According to PBEsol, a (100)-oriented slab of Mg<sub>4</sub>Pt<sub>2</sub>Ga<sub>3</sub> (film thickness ~14 Å, plane indexed on the ordered lattice, Al replacing the outermost Mg atoms) has an E<sub>vac</sub> − E<sub>F</sub> of 4.16 eV.

At the HSE06 level, the AuGaSe<sub>2</sub>(101) surface (P4<sub>2</sub>/m, #84) (slab thickness = 17.6 Å) shows a surface formation energy of 0.23 J/m^2.